Compound, Symmetry, Case, Theory, Remark, Result
Pb7Se3Te4, No. 1, "V_Te^{×} (site 1 of 4), 42-site supercell", HSE, -, theoretical largest Eg near the Fermi energy 0.483 eV; theoretical electronic gap between occupied and empty levels 0.451 eV
Ga2Si2O7, No. 14, "Al_Ga, 1 of 8 replaced", HSE03, doubtful: the cell isn't fully relaxed, theoretical largest Eg near the Fermi energy 5.644 eV; theoretical electronic gap between occupied and empty levels 5.644 eV
InAlSbAs, No. 156, "Sn_Al, 1 of 9 replaced", r²SCAN, -, theoretical largest Eg near the Fermi energy 0.262 eV; theoretical electronic gap between occupied and empty levels 0.000 eV
AgCd2GaS2Se2, No. 6, "Al_Ga, 1 of 4 replaced", r²SCANh, -, theoretical largest Eg near the Fermi energy 0.221 eV; theoretical electronic gap between occupied and empty levels 0.221 eV
Li2PdI6, -, "K_Li in a sheet, 1 of 8 replaced", HSE, -, theoretical largest Eg near the Fermi energy 1.485 eV; theoretical electronic gap between occupied and empty levels 1.485 eV
Ba2HfSe4, P21/m, -, r²SCAN, -, theoretical largest Eg near the Fermi energy 2.539 eV; theoretical electronic gap between occupied and empty levels 2.539 eV
Cd3Zn5Se8, Pmm2, -, PBE0, -, theoretical largest Eg near the Fermi energy 2.546 eV; theoretical electronic gap between occupied and empty levels 2.546 eV
HfSiC2, No. 115, "B_C, 1 of 16 replaced", HSE, -, theoretical largest Eg near the Fermi energy 0.442 eV; theoretical electronic gap between occupied and empty levels 0.442 eV; net spin magnetic moment per cell 1 Bohr magnetons; maximum local spin moment 0.310 Bohr magnetons